When the (111) surface of Sc6In2O (scandium indium oxide) (Fm-3m) (15.4 Å thick film) is calculated with LDA, the work function is 4.04 eV.
When a neutral Mn-site vacancy (V_Mn) in TiMnO4 (titanium manganese oxide) (Cccm) (supercell of 36 atoms) is calculated with r²SCAN+rVV10, the net spin moment of the cell is 11 μB and the largest spin moment on one atom is 2.563 μB.
When the (11-20) surface of HgBiAs (mercury bismuth arsenide) (R3m) (4.0 Å thick film) is calculated with PBEsol, the computed band gap is 0.00 eV.
We ran mBEEF on a substitutional Zn impurity at the Ni site (Zn_Ni) in ZrNi2Si2 (zirconium nickel silicide) (I4/mmm) (1 out of 10) and found that its density of states within about 0.4 eV of the Fermi level is 0.477 states/eV per atom.
When YRuAl11 (C2/m) is calculated with r²SCAN+SOC, the density of states within about 0.4 eV of the Fermi level is 0.388 states/eV per atom.
When the (110) surface of AgBi2F8 (silver bismuth fluoride) (C2/m) (7.0 Å thick film) is calculated with HSE06, the computed band gap is 0.00 eV.
We ran MACE-MPA-0 (machine-learned potential) on the (010) surface of CrCo2 (Cmcm) (12.8 Å film) and found that its surface energy is 2.69 J/m2.
When a substitutional Ni impurity at the N site (Ni_N) in pyrite-type SiN2 (1 out of 32) is calculated with DD-RSH-CAM (remark: doubtful), the computed widest gap near the Fermi level is 3.835 eV.